Simulation summary

r2SCAN run on monoclinic Ge2RuSc2 (C2/m, No. 12) finished: formation enthalpy = -0.83 eV/atom
r2SCAN run on Li2CdSiO4 (P-42m) finished: crystal density = 4.05 g/cm3, decomposition energy (negative if stable) = 76 meV/atom, energy of cohesion = 4.85 eV/atom
r2SCAN run on orthorhombic MoNiSi (Cmcm, No. 63) finished: modulus of rigidity (G) = 146 GPa, elastic modulus = 370 GPa
r2SCAN run on hexagonal CSb3Ti2Zr3 (P6_3/mcm, No. 193) finished: crystal density = 7.44 g/cm3, decomposition energy (negative if stable) = -16 meV/atom, energy of cohesion = 5.48 eV/atom, Fermi-level density of states = 0.69 per eV per atom